{"formula": "Nb2N3", "sg": "Immm", "xc": "r²SCAN", "net spin moment [μB per atom]": 0.0}
{"formula": "ZrMoP", "sg": "P-62m", "xc": "GGA-PBE", "net spin moment [μB per atom]": 0.0}
{"formula": "La4BiO9S3H", "sg": "Pc", "xc": "r²SCAN", "net spin moment [μB per atom]": 0.0}
{"formula": "PtPbS", "sg": "R3", "xc": "HSE06", "net spin moment [μB per atom]": 0.0}
{"formula": "Cu6Li19Cl17", "sg": "Cmmm", "xc": "optB86b-vdW", "net spin moment [μB per atom]": 0.0}
{"formula": "Cd2Zr3", "sg": "I4/mmm", "xc": "GGA-PBEsol", "net spin moment [μB per atom]": 0.0}
{"formula": "AlWTi2", "sg": "Fm-3m", "xc": "r²SCAN", "net spin moment [μB per atom]": 0.0}
{"formula": "LiUO5B", "sg": "P-1", "xc": "r2SCAN+rVV10", "net spin moment [μB per atom]": 0.0}
{"formula": "WNa4O5", "sg": "P-1", "xc": "HSE06", "net spin moment [μB per atom]": 0.0}
{"formula": "SrGeS2", "sg": "P2_1/m", "xc": "r²SCAN", "net spin moment [μB per atom]": 0.0}
{"formula": "LaAu3In3Sn", "sg": "Pmm2", "xc": "r²SCAN", "net spin moment [μB per atom]": 0.0}
{"formula": "OsLa2I2", "sg": "R-3m", "xc": "rev-vdW-DF2", "net spin moment [μB per atom]": 0.0}